Computed values

According to r2SCAN, Sc on C's site in 3C-SiC [F-43m] (charge +1, Sc relaxed off the site, like an interstitial beside a vacancy) has a scandium–carbon separation (3 closest C atoms neighbouring Sc or its initial position) of 2.15 angstrom, a Sc–C stretching force constant for the 3 nearest C atoms among the neighbors of Sc and of its initial site of 8.6 eV/Å², a scandium–silicon separation (3 closest Si atoms neighbouring Sc or its initial position) of 2.32 angstrom, a Sc–Si stretching force constant for the 3 nearest Si atoms among the neighbors of Sc and of its initial site of 15.1 eV/Å², a Sc–Si distance (4th nearest Si among the neighbors of Sc and of its original site) of 2.95 angstrom and a Sc–Si stretching force constant for the 4th nearest Si among the neighbors of Sc and of its initial site of 1.7 eV/Å².